LAK with a full core hole on r²SCAN geometries gives an O atom (of a hydroxyl; neighbours In at 2.19 Å (which has 6 O), In at 2.20 Å (6 O), Zn at 2.27 Å (4 O); H at 0.981 Å; 0.98 Å from the defect) at interstitial H (charge +1; as a hydroxyl; nearest metals In at 2.6 Å, In at 2.6 Å, Zn at 2.8 Å, Ga at 3.0 Å and Ga at 3.0 Å) in underdense amorphous InGaZnO4 of density 5.53 g/cm³ (remark: such values missed their lab check; a learned potential made the glass) an O K-edge XANES onset shift (same atom, with defect minus without) of 2.38 eV and a ΔE_centroid (O K-edge XAS, relative to the same atom without the defect) of 0.75 eV.
r²SCAN with half a core hole predicts that an O atom (of a hydroxyl; neighbours Ga at 2.02 Å (which has 5 O), Ga at 2.15 Å (5 O), In at 2.32 Å (6 O); H at 0.991 Å; 0.99 Å from the defect) at interstitial H (charge +1; as a hydroxyl; nearest metals Ga at 2.5 Å, Ga at 2.6 Å, In at 2.8 Å, Ga at 2.8 Å and Ga at 2.8 Å) in indium gallium oxide (amorphous, 1 In per 5 Ga) (remark: such values missed their lab check; a learned potential made the glass; includes a lasting rearrangement of the glass) has an O K-edge XANES onset shift (same atom, with defect minus without) of 1.61 eV and a ΔE_centroid (O K-edge XAS, relative to the same atom without the defect) of 0.88 eV.
r²SCAN with half a core hole predicts that an O atom (neighbours Ga at 1.82 Å (which has 4 O), In at 2.13 Å (6 O), In at 2.19 Å (6 O); 3.36 Å from the defect) at an O vacancy (charge +2; the missing O was bonded to 1 In and 2 Ga; nearest metals In at 2.3 Å, Ga at 2.3 Å, Ga at 2.4 Å, In at 2.9 Å and In at 3.4 Å) in amorphous phase of In-Ga-Zn-O with 3:2:1 cation stoichiometry (remark: such values missed their lab check; a learned potential made the glass; includes a lasting rearrangement of the glass) has an O K-edge XANES onset shift (same atom, with defect minus without) of -0.58 eV and a ΔE_centroid (O K-edge XAS, relative to the same atom without the defect) of 0.07 eV.
r²SCAN with a full core hole predicts that an O atom (neighbours Ga at 1.84 Å (which has 4 O), Ga at 1.95 Å (5 O), Ga at 2.06 Å (5 O); 3.13 Å from the defect) at an O vacancy (charge 0; the missing O was bonded to 1 In, 1 Ga and 1 Zn; nearest metals Ga at 1.5 Å, In at 1.6 Å, Zn at 2.2 Å, Ga at 3.3 Å and Ga at 3.6 Å) in amorphous phase of In-Ga-Zn-O with 1:4:1 cation stoichiometry (remark: such values missed their lab check; a learned potential made the glass) has an O K-edge XANES onset shift (same atom, with defect minus without) of 0.12 eV and a ΔE_centroid (O K-edge XAS, relative to the same atom without the defect) of 0.10 eV.
r²SCAN with a full core hole predicts that an O atom (neighbours In at 2.05 Å (which has 5 O), In at 2.09 Å (6 O), In at 2.10 Å (4 O); 2.18 Å from the defect) at an O vacancy (charge +2; the missing O was bonded to 4 In; nearest metals In at 2.2 Å, In at 2.4 Å, In at 2.7 Å, In at 2.8 Å and In at 3.5 Å) in amorphous In-Ga-Zn oxide (In:Ga:Zn = 10:1:1) (remark: such values missed their lab check; a learned potential made the glass) has an O K-edge XANES onset shift (same atom, with defect minus without) of 0.06 eV and a ΔE_centroid (O K-edge XAS, relative to the same atom without the defect) of 0.05 eV.
r²SCAN with half a core hole gives an O atom (of a hydroxyl; neighbours Zn at 2.03 Å (which has 4 O), In at 2.22 Å (5 O), Ga at 2.27 Å (5 O); H at 0.975 Å; 0.98 Å from the defect) at interstitial H (charge +1; as a hydroxyl; nearest metals Zn at 2.2 Å, Zn at 2.4 Å, In at 2.6 Å, Zn at 2.6 Å and Ga at 2.9 Å) in amorphous phase of In-Ga-Zn-O with 1:3:2 cation stoichiometry (remark: such values missed their lab check; a learned potential made the glass) an O K-edge XANES onset shift (same atom, with defect minus without) of 1.50 eV and a ΔE_centroid (O K-edge XAS, relative to the same atom without the defect) of 0.96 eV.